compound  case  theory  bond distance R(Br–Hf) [Å]  H···acceptor distance of the hydrogen bond accepted from O [Å]  vertical offset Δz from the highest non-H atom of the pre-adsorption surface [Å]
α-cristobalite SiO₂(101) slab with single (Q3) silanols at a coverage of 4.9 nm⁻²  Br atom (bonded to Hf; accepting an H bond from O; one of 4 alike) of intact adsorbed HfBr4, coverage 0.61 per nm²  r²SCAN+rVV10  2.57  2.34  1.2